First-principles data

Formula  Space group  System  Theory  Remark  Result
SrO$_{4}$Cl$_{2}$  -  ultrathin sheet  DFT (LDA)  -  E$_{vac}$ − E$_{VBM}$ 4.98 eV
CaCu$_{2}$GeS$_{4}$  I$\bar{4}$2m  P$_\text{S}$ center, on 1 of 16 sublattice sites  DFT-HSE06  -  calculated max. energy gap near E$_{F}$ 1.425 eV; calculated ε(lowest unoccupied) − ε(highest occupied) 0.703 eV; total spin magnetic moment of the cell 1 μB; maximum spin magnetic moment on a single atom 0.226 μB
VNiGe  P6$_{3}$mc  Cr$_\text{V}$ center, on 1 of 12 sublattice sites  DFT-r2SCAN  doubtful  maximum spin magnetic moment on a single atom 3.193 μB
BiTeCl  P63mc  sheet, 2 layers  r2SCAN+D3(BJ)  doubtful  electron affinity 3.99 eV
SrMnCr2O8  P-3  W substituting for Cr, 1 in 6  DFT-HSE06  not the ground state; doubtful: it includes the strain energy of another functional's geometry  substitution energy E$_{sub}$ -2.62 eV
CoAgCu$_{4}$  P4mm  (110) surface, film 5.5 angstroms in thickness  DFT-r2SCAN  -  magnetic moment 0.31 μB/atom
NbSi$_{4}$C$_{5}$  P3m1  Fe$_\text{Nb}$ center, on 1 of 7 sublattice sites  MACE-MPA-0 (machine-learned potential)  -  substitution energy E$_{sub}$ 0.73 eV
CuBiO3  -  (100) film, about 10 Å thick (on the ordered crystal's own axes), with P for the outermost Bi  DFT-PBEsol  -  DOS within ~0.2 eV of E$_{F}$ 0.520 states/eV per atom; spin polarization near the Fermi level 7.06 %; maximum spin magnetic moment on a single atom 0.356 μB
TaMoN  Cm  (010) surface, film 7.3 angstroms in thickness  DFT-PBEsol  -  surface energy per unit area 2.96 J/m2
Hf$_{4}$O  C2/c  W$_\text{Hf}$ center (14-fold site), on 1 of 24 sublattice sites  DFT-PBEsol  -  DOS within ~0.4 eV of E$_{F}$ 0.637 states/eV per atom
NaCu4Se2S2  P3m1  -  DFT-PBEsol  -  heat of formation -0.34 eV per atom
Cr$_{2}$Rh  Fd$\bar{3}$m  vanadium-on-chromium substitution, on 1 of 16 sublattice sites  DFT-PBEsol  -  substitution energy E$_{sub}$ -0.31 eV
InAlS$_{2}$  C2/m  N$_\text{S}$ center (2-fold site), on 1 of 16 sublattice sites  r2SCAN+SOC  -  DOS within ~0.4 eV of E$_{F}$ 0.089 states/eV per atom
SrCuP  P$\bar{6}$m2  Ba$_\text{Sr}$ center, on 1 of 8 sublattice sites  DFT-PBEsol  -  DOS within ~0.4 eV of E$_{F}$ 0.265 states/eV per atom
Rh$_{4}$Co  C2/m  -  DFT-PBEsol  -  B$_{0}$ 278 GPa
MgZn2S2Se  Imm2  (100) surface, 7.8 Å film  BEEF-vdW  -  E$_{vac}$ − E$_{VBM}$ 6.25 eV
Co3TlInO8  Cm  -  DFT-PBEsol  -  heat of formation -1.13 eV per atom
Zr$_{3}$NbN$_{4}$  R$\bar{3}$m  (11$\bar{2}$0) surface, film 6.4 angstroms in thickness  optB88-vdW  doubtful: it includes the strain energy of another functional's geometry  surface energy per unit area 2.80 J/m2
TiSn3S4Se4  Pm  Bi substituting for Sn (site 3 of 3), 1 in 6  PET-OMAD-S (machine-learned potential)  doubtful: it includes the strain energy of another functional's geometry  substitution energy E$_{sub}$ 1.08 eV
hcp aluminum  -  Nb$_\text{Al}$ center, dopant: Nb, 2.08%  DFT-r2SCAN  doubtful: the k-mesh, or the interpolation on it, may be too coarse  DOS within ~0.4 eV of E$_{F}$ 0.375 states/eV per atom
Au$_{3}$Cu$_{13}$  Amm2  Ag$_\text{Au}$ center (next to 2 Au and 10 Cu), on 1 of 6 sublattice sites  r2SCAN+SOC  doubtful: it includes the strain energy of another functional's geometry  substitution energy E$_{sub}$ 0.44 eV
ScZrSnC  P$\bar{6}$m2  (11$\bar{2}$0) surface, film 6.7 angstroms in thickness  DFT-HSE06  -  calculated E$_{gap}$ 0.00 eV
LaZn$_{3}$Si  I4mm  (100) surface, film 4.2 angstroms in thickness  DFT-r2SCAN  -  DOS within ~0.2 eV of E$_{F}$ 0.585 states/eV per atom
MnFe$_{3}$Ni$_{3}$  R3m  Co$_\text{Ni}$ center (site 1 of 3), dopant: Co, 8.33%  DFT-r2SCAN  -  DOS within ~0.4 eV of E$_{F}$ 0.916 states/eV per atom; spin polarization near the Fermi level -39.19 %; total spin magnetic moment of the cell 52.66 μB; maximum spin magnetic moment on a single atom 2.744 μB
SrLa$_{2}$S$_{2}$F$_{4}$  I4/mmm  Ba$_\text{La}$ center, on 1 of 10 sublattice sites  DFT-r2SCAN  -  lattice parameter along the a axis 4.080 Å; unit-cell parameter c 19.83 Å; ⟨d⟩ from the doped site to its 9 NNs 2.959 Å; lattice volume change on a per-atom basis 1.343 %
Cd5SSe3Te  R3m  -  DFT-PBEsol  -  B$_{0}$ 51 GPa
G-phase MnAl$_{12}$  -  Ga$_\text{Al}$ center, on 1 of 24 sublattice sites  DFT-PBEsol  -  substitution energy E$_{sub}$ 0.01 eV
GdSi  Pnma  (010) surface, 3.8 Å film  DFT-PBEsol  -  maximum spin magnetic moment on a single atom 6.970 μB
Y2Pt9Ag  P4/mmm  neutral Ag-on-Pt antisite (site 4 of 4), 24-atom cell, from the pure elements  MS-B86bl  doubtful: it includes the strain energy of another functional's geometry  defect formation enthalpy ΔH$_{f}$ 0.28 eV
TlPbBr$_{3}$  Cmcm  (110) surface, film 12.4 angstroms in thickness  DFT-HSE06  -  surface energy per unit area 0.15 J/m2
stannite-type Cu$_{2}$ZnGeTe$_{4}$  -  Rh$_\text{Zn}$ center, on 1 of 5 sublattice sites  DFT-PBEsol  -  calculated ε(lowest unoccupied) − ε(highest occupied) 0.000 eV
V$_{3}$Mo$_{2}$  R$\bar{3}$m  Vac$_\text{V}^{0}$ center (next to 7 Mo and 7 V), 35-atom host supercell  DFT-PBEsol  -  DOS within ~0.4 eV of E$_{F}$ 0.956 states/eV per atom